formula, space group, system, theory, D(EF) [states/eV per atom], spin polarisation near the Fermi level [%]
Ba₂AsVO₆, "Pm, No. 6", in the Ba₂SbVO₆ lattice, DFT (PBE), 0.183, 71.17